α-cristobalite SiO2(101) with 4.9 single silanols per nm², reaction O-La(C5H5)2* + O3 → O-La(C5H5)(C5H5O3)* (oxidant's insertion; following O-H* + LaCp3 → O-La(C5H5)2* + CpH; the grafted La is bonded to two O and two OH of the surface), 1.63 nm² cell by transition-state theory on RPBE//r2SCAN+rVV10 (remark: not checked against measurements; one determinant describes ozone poorly; other bonds change too; this method's largest rise lies between other states) => base-10 logarithm of the per-site rate (s⁻¹, per free site) of barrier crossing from the gas at 1 Torr and 100 °C -2.2, base-10 logarithm of the per-site rate (s⁻¹, per free site) of barrier crossing from the gas at 1 Torr and 200 °C -1.5, base-10 logarithm of the per-site rate (s⁻¹, per free site) of barrier crossing from the gas at 1 Torr and 300 °C -1.0, base-10 logarithm of the per-site rate (s⁻¹, per free site) of barrier crossing from the gas at 1 Torr and 400 °C -0.6